At the r2SCAN level, Sr2RuNbO6 (strontium ruthenium niobium oxide) (space group I4_122) shows a signed distance to the hull of all other phases (positive above) of 23 meV atom⁻¹ and a total density of states (TDOS) at EF of 0.16 per eV per atom.
At the r2SCAN level, Co7Pt2B (space group Cmcm) (remark: with spin-orbit coupling) shows a signed distance to the hull of all other phases (positive above) of 102 meV atom⁻¹.
According to r2SCAN, ZnAl2B2ON4 (space group P2_1) has a signed distance to the hull of all other phases (positive above) of 41 meV atom⁻¹ and a cohesive energy of 5.82 eV/atom.
At the r2SCAN+U level, Ti2RuO5 (titanium ruthenium oxide) (space group Pmn2_1) shows a signed distance to the hull of all other phases (positive above) of 63 meV atom⁻¹.